Computed values

A (10-10) slab of MnCu$_{4}$In (space group P6$_{3}$mc) (12.7 Å film) was studied in r²SCAN, where its workfunction equals 4.40 eV.
Within HSEsol, a (10-11) slab of TaNiSi (space group R-3m) (9.9 Å film) is found to have a workfunction of 4.84 eV.
A (100) film of YNi2Sb2 (about 9 Å thick (on the ordered crystal's own axes), with Fe for the outermost Ni) was studied in r²SCAN, where its workfunction equals 4.21 eV.
A (10-10)-oriented slab of Mg$_{3}$Y$_{3}$Ir$_{2}$Au (about 13 Å thick (on the ordered crystal's own axes), with La for the outermost Y) was studied in r²SCAN, where its workfunction equals 2.42 eV.
A (100) slab of SrCu$_{2}$Si$_{2}$ (space group I4/mmm) (4.1 Å film) was studied in PBEsol, where its workfunction equals 3.51 eV.
A (100) slab of PtAuCuIn (space group I-4m2) (9.9 Å film) was studied in r²SCAN, where its workfunction equals 4.41 eV.
Within HSE03, a (10-10) slab of Mg$_{3}$La$_{3}$AuIn$_{2}$ (space group P-62m) (6.6 Å film) is found to have a workfunction of 2.73 eV.
Within r²SCAN, a (11-20) slab of Sc$_{4}$Au$_{3}$In (space group R-3m) (7.2 Å film) is found to have a workfunction of 3.84 eV.